diamond cubic silicon (Fd-3m), scandium interstitial (Sc_i), charge +1, spin 1, about C3v symmetry, nucleus: Si with 4 Si at 2.35 to 2.36 Å, 5.97 Å from the atom with the most spin, mean of 3 alike | HSE06 (remark: the ground state is unsure) | atomic spin population (Voronoi partitioning) 0.006 electrons | s-orbital spin population in the atom's PAW sphere 0.002 electrons | l = 1 component of the spin population in the atom's PAW sphere 0.001 electrons
4H-silicon carbide (P6_3mc), silicon-site magnesium paired with a hydrogen interstitial (Mg_Si–H_i), 4H polytype, charge 0, spin 1/2, on the quasi-cubic site of Si, about C1 symmetry, nucleus: C with 4 Si at 1.88 to 1.90 Å, 2.84 Å from the atom with the most spin | r2SCAN on HSE06 geometries | atomic spin population (Voronoi partitioning) 0.091 electrons
o-hafnium oxide (Pca2_1), hydrogen interstitial paired with a hydrogen interstitial (H_i–H_i), charge +1, spin 1/2, about C1 symmetry, nucleus: Hf with 7 O at 2.13 to 2.21 Å and 1 H at 2.45 Å, 2.59 Å from the atom with the most spin | PBEsol on HSE06 geometries (remark: this charge is never the stable one; the electron may be partly the host's own) | atomic spin population (Voronoi partitioning) 0.179 electrons